crystal & space group & case & method & remark & result \\
\hline
rubidium lanthanum scandium sulfide (Rb$_{2}$LaScS$_{4}$) & P-3m1, #164 & in the unit cell of Rb$_{2}$YScS$_{4}$ & r2SCAN meta-GGA & without LO-TO splitting & highest zone-center phonon 341 cm⁻¹ \\
intermetallic Ca$_{2}$La$_{4}$Pd$_{3}$Pt$_{3}$ & I4/mmm, #139 & - & DFT (PBEsol) & - & bulk modulus 75 GPa \\
In$_{3}$BN$_{4}$ & P-43m, #215 & - & PET-OMat-S (machine-learned potential) & - & longitudinal speed of sound in a polycrystal 6.204 km/s; transverse speed of sound in a polycrystal 3.426 km/s; elastic Debye temperature 485.5 K \\
TaNbAu10 & C2/m & - & PET-OMat-S (machine-learned potential) & - & transverse speed of sound in a polycrystal 1.299 km/s; elastic Debye temperature 167.2 K \\
barium titanium arsenide (BaTiAs$_{2}$) & P6$_{3}$/mmc, #194 & - & WC & - & density of states within about 0.2 eV of the Fermi level 0.290 states/eV per atom \\
Ta8MnMo & P-1 & - & DFT (PBEsol) & - & lowest optical phonon at the zone centre (negative if imaginary) 108.0 cm⁻¹ \\
Ga$_{2}$SrPo$_{4}$ & I422, #97 & - & LAK & doubtful: it includes the strain energy of another functional's geometry & formation energy -0.6 eV per atom \\
ordered Hg$_{0.4}$Zn$_{0.6}$S & R3m, #160 & - & DFT-LDA & - & volume 21 Å³ per atom \\
In$_{6}$Sb$_{3}$Te$_{2}$Se & C2/m, #12 & - & WC & - & calculated band gap 0.0 eV \\
PrNiB2 & Amm2 & - & MS-B86bl & not the ground state & formation energy -0.3 eV per atom \\
barium magnesium calcium selenide (Ba$_{2}$MgCaSe$_{4}$) & P2/m, #10 & - & r²SCAN+D3(BJ) & - & volume 29 Å³ per atom \\
ordered CdS$_{0.5}$Se$_{0.5}$ & I4$_{1}$/amd, #141 & -0.75% biaxial strain parallel to (001) & r2SCAN meta-GGA & - & lowest optical phonon at the zone centre (negative if imaginary) 52.38 cm⁻¹ \\